Simulation summary

Formula	Space group	Case	Theory	Remark	Result
CoSi4Ti	R-3m	-	SevenNet-l3i5 (machine-learned potential)	-	bulk modulus B 121 GPa
CoNiTiZn	F-43m	neutral Zn vacancy, supercell of 32 atoms	DFT-PBEsol	-	density of states within about 0.4 eV of the Fermi energy 0.738 states/eV per atom
S4Se2Sn2Ta	C2/m	free-standing 2D crystal, 1-layer	rVV10	-	calculated band gap 0.00 eV
A15 V3Ir	Pm-3n	W substituting for Ir, 1 in 8	DFT-r2SCAN	-	density of states within about 0.4 eV of the Fermi energy 0.703 states/eV per atom
Al2Au10Sr	P-1	Pt substitutional on Au (next to 2 Al, 7 Au and 1 Sr), sublattice concentration 1/20	DFT-r2SCAN	-	energy of substitution -0.32 eV
SrPtGe	P213	(001) surface, 6.6 Å film	DFT-r2SCAN	-	density of states within about 0.2 eV of the Fermi energy 0.446 states/eV per atom
CHf3N4Zr2	I4/mmm	Bi substitutional on Zr, sublattice concentration 1/10	optPBE-vdW	doubtful: it includes the strain energy of another functional's geometry	energy of substitution 7.23 eV
Ta2CoIrGe2	Pmc21	-	DFT-r2SCAN	-	formation energy from the elements -0.44 eV per atom
MoTa	C2/m	(100)-oriented surface, 4.0 Å thick layer	DFT-HSE06	doubtful: it includes the strain energy of another functional's geometry	surface energy σ 3.20 J/m2
AuBa2Cu	R3m	(11-20)-oriented surface, 6.8 Å thick layer	DFT-HSE06	-	calculated band gap 0.00 eV
RbCd4P2As	R-3m	-	MACE-MPA-0 (machine-learned potential)	-	formation energy from the elements -0.22 eV per atom
Ga2PdY	Cmcm	(010)-oriented surface, 10.0 Å thick layer	DFT-r2SCAN	-	surface energy σ 1.21 J/m2
Pt2Ni3	R-3m	-	PBEsol+DMFT	-	largest long-lived d-shell local moment in the paramagnetic state 0.480 Bohr magnetons; instantaneous d-shell moment (maximum over sites) 1.059 Bohr magnetons
ordered Sn0.4375Ge0.5625	P1	neutral Sn-on-Ge antisite defect (site 8 of 9), supercell of 32 atoms	r²SCAN0	-	calculated widest DOS gap near the Fermi level EF 0.308 eV; calculated HOMO-LUMO gap 0.308 eV
AlCo2Fe	Fm-3m	Li substitutional on Fe, sublattice concentration 1/8	DFT-PBEsol	-	density of states within about 0.4 eV of the Fermi energy 0.456 states/eV per atom; spin polarisation of the electronic states near the Fermi level 7.99 %; total spin magnetic moment of the cell 32.95 Bohr magnetons; largest local spin magnetic moment μ_spin 2.723 Bohr magnetons
ordered Cs0.8K0.2H	R-3m	(11-20)-oriented surface, 6.5 Å thick layer	GAM	-	EA 1.26 eV